Computed values

the gas-phase addition reaction between MoO2(acac)2 and HI that gives MoO(acac)2(OH)I (acac: acetylacetonate) was studied in ωB97X-D3(BJ), where its Hirshfeld charge on Mo in the product equals 0.91 e.
the gas-phase reaction of MoBr4 with H2O giving the oxidative-addition product MoH(OH)Br4 was studied in ωB97X-D3(BJ) (remark: a species has a lower, rearranged form; the path may end in a higher isomer of the product), where its Hirshfeld charge on Mo in the product equals 0.62 e.
the gas-phase insertion MoBr4 + SiH2 → Mo(SiH2Br)Br3 was studied in ωB97X-D3(BJ), where its Hirshfeld charge on Mo in the product equals 0.41 e and its Hirshfeld charge on Si in the product equals 0.14 e.